Simulation summary

Q: What does HISS give for a (110)-oriented rock-salt NpS surface (9.6 Å thin film) (remark: doubtful: this k-mesh is coarse for a metal)?
A: The work function is 2.5 eV.

Q: What does DFT (PBEsol) give for a (100)-oriented AlCu₂Ni surface [I4/mmm] (3.5 Å thin film)?
A: The work function is 4.5 eV.

Q: What does r2SCAN+SOC give for the (101) surface of V8Mo [I4/mmm] (11.3 Å film)?
A: The work function is 3.9 eV.

Task: estimate the DFT (r2SCAN) result for a (010) film of Au₅Sc (thickness ~8 Å, Pt replacing the outermost Au atoms).
Answer: work function 4.9 eV

Q: What does vdW-DF3-opt1 give for a sheet of AlNi₅Se₂ [I4/mmm] (2-layer stack)?
A: The work function is 4.9 eV.

Q: What does hybrid DFT (HSE06) give for a (110)-oriented NiRu₂Sc₃ surface [P4/mmm] (9.0 Å thin film)?
A: The work function is 3.9 eV.

Q: What does DFT (r2SCAN) give for the (100) surface of AgCuAl [I4mm] (4.7 Å film) (remark: doubtful)?
A: The work function is 4.2 eV.

Q: What does r2SCAN+SOC give for the (101) surface of CuInSn [P42/mmc] (7.3 Å film)?
A: The work function is 4.2 eV.